[DFT-r2SCAN] Al substituting for Si at the coincidence interface of tetragonal WSi2(110) with Ta-terminated WC-type TaN(0001), most stable site, solute coverage 1 atom per 0.71 nm², 4:9 coincidence cell, 0.2° rotation, TaN strained 3.1% and 2.3% (remark: an idealized interface, with no sites tried inside the TaN): shortest Al-Si distance from the solute = 2.53 Å, shortest Al-W distance from the solute = 2.64 Å, shortest Al-Ta distance from the solute = 2.71 Å, Q_Bader(Al solute) = 1.89 e, Voronoi volume VV of solute Al = 14.8 Å^3